Calculated properties

Task: estimate the r2SCAN+rVV10 result for C₂H₆ONCl (P2₁/m, monoclinic).
Answer: energy of formation -0.6 eV per atom

Task: estimate the r2SCAN meta-GGA result for HfZrIr2Sb2 (Pm).
Answer: energy of formation -1.1 eV per atom

Task: estimate the r2SCAN meta-GGA result for Al₄Ca₂Sr (Immm, orthorhombic).
Answer: energy of formation -0.3 eV per atom

Task: estimate the r2SCAN meta-GGA result for AgNi₃La₂Sb₄ (P4̄m2, tetragonal).
Answer: energy of formation -0.7 eV per atom

Task: estimate the r2SCAN meta-GGA result for Ba2Ag15Sn2 (R-3m).
Answer: energy of formation -0.1 eV per atom

Task: estimate the r2SCAN meta-GGA result for Sn₄In₉S₁₇ (Pbam, orthorhombic).
Answer: energy of formation -0.7 eV per atom

Q: What does r2SCAN meta-GGA give for Fe5Co (Cmmm)?
A: The energy of formation is -0.1 eV per atom.

Q: What does r2SCAN meta-GGA give for GaSr₂Ba (P4/mmm, tetragonal)?
A: The energy of formation is -0.2 eV per atom.

Task: estimate the r2SCAN+rVV10 result for ThPdTe₂ (P3m1, trigonal).
Answer: energy of formation -1.1 eV per atom

Task: estimate the r2SCAN meta-GGA result for AgPd₃La₃ (C2/m, monoclinic).
Answer: energy of formation -0.7 eV per atom

Task: estimate the r2SCAN meta-GGA result for Sn₃La₉C₂ (P3̄m1, trigonal).
Answer: energy of formation -0.6 eV per atom

Task: estimate the r2SCAN meta-GGA result for ordered W₀.₇₅Mo₀.₂₅Cr (P4/mmm, tetragonal).
Answer: energy of formation 0.2 eV per atom

Q: What does r2SCAN+U give for MoScEu₂O₆ (P2₁/c, monoclinic)?
A: The energy of formation is -3.2 eV per atom.

Task: estimate the r2SCAN+rVV10 result for BiSnY₄Se₂ (P2/m, monoclinic).
Answer: energy of formation -1.5 eV per atom

Q: What does r2SCAN meta-GGA give for NaCdC₂O₆ (C2/c, monoclinic)?
A: The energy of formation is -1.4 eV per atom.

Q: What does r2SCAN+rVV10 give for GeVSe₃ (P2₁/m, monoclinic)?
A: The energy of formation is -0.6 eV per atom.

Q: What does r2SCAN meta-GGA give for Mn₄Nb₃Ti (P4/mmm, tetragonal)?
A: The energy of formation is 0.0 eV per atom.

Task: estimate the r2SCAN meta-GGA result for Ca2MgNi16 (R3m).
Answer: energy of formation -0.1 eV per atom

Task: estimate the r2SCAN meta-GGA result for LiAsTeO₆ (P3̄1c, trigonal).
Answer: energy of formation -1.4 eV per atom

Task: estimate the r2SCAN+rVV10 result for ZnYKBr₆ (P3̄1c, trigonal).
Answer: energy of formation -1.7 eV per atom

Task: estimate the r2SCAN+rVV10 result for NiPS (Pbcn).
Answer: energy of formation -0.5 eV per atom

Q: What does r2SCAN+rVV10 give for IrIBr₆ (C2/m, monoclinic)?
A: The energy of formation is -0.1 eV per atom.

Q: What does r2SCAN+U give for Ti₄Ni₃SrO₁₂ (Im3̄, cubic)?
A: The energy of formation is -2.7 eV per atom.

Task: estimate the r2SCAN meta-GGA result for Ca₃BaCs₄F₁₂ (Im3̄m, cubic).
Answer: energy of formation -3.7 eV per atom